[r²SCAN] BiGa2Al(BO3)4 (No. 5): NLO coefficient d_powder = 2.43 pm/V, maximum second-order NLO coefficient d for co-polarized fundamental and SH waves = 3.53 pm/V, Miller δ = 0.134 pm/V